First-principles data

Sc$_{2}$MnAgC (scandium manganese silver carbide) in P4/mmm | DFT-HSE06 | theoretical band gap 0.00 eV
Mg$_{3}$NBi in Pm$\bar{3}$m | PET-MAD-S 1.6 (machine-learned potential) | ΔE$_{f}$ -0.65 eV/atom
Zn$_{4}$Cd$_{4}$S$_{7}$Se in P3m1 | PET-OMat-S (machine-learned potential) | cell volume per atom 23.5 Å³/atom
HfZr$_{2}$N$_{3}$ (hafnium zirconium nitride) in P$\bar{6}$m2 | PET-MAD-S 1.6 (machine-learned potential) | C$_{44}$ 146.0 GPa | ν$_{H}$ 0.204 | longitudinal acoustic velocity (polycrystalline average) 6.989 km s⁻¹ | polycrystalline shear wave velocity 4.260 km s⁻¹ | Debye temperature from elastic constants 614.3 K
BaCdO$_{2}$ (barium cadmium oxide) in P3$_{1}$21 | DFT-r2SCAN | highest zone-center phonon frequency of the computed cell 551.4 cm^-1
Zn$_{2}$Cd$_{2}$TeS$_{3}$ in Cm | r2SCAN+D4 | cell volume per atom 24.2 Å³/atom
Fe$_{4}$Zn$_{3}$GaAl$_{4}$ intermetallic in Imm2 | DFT (LDA) (remark: doubtful: it includes the strain energy of another functional's geometry) | enthalpy of mixing ΔH$_{mix}$ from the I4mm end members FeGaAl and FeZnAl -2.125 meV atom⁻¹
HfFe$_{2}$Pd$_{9}$ intermetallic in P$\bar{3}$m1 | PBEsol+SOC (remark: not the ground state) | net spin moment 0.71 μB per atom
MgY$_{2}$Rh$_{2}$ intermetallic in Immm, 6 GPa | DFT-PBEsol | cell volume per atom 19.2 Å³/atom
AlGa$_{3}$P$_{2}$Sb$_{2}$ in Cmm2, ε_[001] = +4.5%, uniaxial | QSGW | theoretical E$_{g}$ (direct) 1.058 eV
ordered Mg$_{0.75}$Zn$_{0.25}$O in Pm$\bar{3}$m, 5 GPa | DFT-r2SCAN | cell volume per atom 9.1 Å³/atom
HgMn$_{3}$Se$_{2}$Te$_{2}$ in P3m1 | AM05 (remark: not the ground state) | ΔE$_{f}$ -0.06 eV/atom
HfRh2Cu in Fm-3m | DFT-PBEsol | cell volume per atom 14.6 Å³/atom
LiZn2GaO4 in I-42m | BLYP | cell volume per atom 12.2 Å³/atom
tetragonal zircon BiVO4 in I41/amd, +2.25% biaxial strain in the (001) plane | vdW-DF-cx | energy relative to the unstrained structure 7.814 meV atom⁻¹ | avg. in-plane stress (+ = tension) 3.553 GPa
MgYSiGe2 in P3m1 | DFT-PBEsol | cell volume per atom 21.0 Å³/atom
Sn$_{3}$SSe$_{5}$ in P3m1 | r2SCAN+rVV10 | ΔE$_{f}$ -0.46 eV/atom
Ca$_{2}$MgPd$_{2}$ intermetallic in Immm | DFT-PBEsol | theoretical band gap 0.00 eV
LiMgAu$_{2}$ intermetallic in Cmmm | OFR2 | DOS near E$_{F}$ (about ±0.4 eV) 0.266 states/eV per atom
ordered Mg$_{0.5}$Cd$_{0.5}$Cu in Fm$\bar{3}$m | SG4 | cell volume per atom 15.2 Å³/atom
ZrNb$_{3}$S$_{5}$Te$_{3}$ in P3m1 | rVV10 | C$_{33}$ 50.81 GPa | C$_{44}$ 13.43 GPa | ν$_{H}$ 0.258
Y$_{4}$AsP$_{2}$Se in P2/m, +1.5% biaxial strain parallel to (001) | DFT-PBEsol | cell volume per atom 23.1 Å³/atom
ScTaP$_{2}$ (scandium tantalum phosphide) in P4/mmm | DFT (LDA) | DOS near E$_{F}$ (about ±0.2 eV) 0.503 states/eV per atom | average Fermi velocity 6.657 10⁵ m/s
Ca$_{6}$HfS$_{8}$ (calcium hafnium sulfide) in Fm$\bar{3}$m | AM05 | theoretical band gap 2.18 eV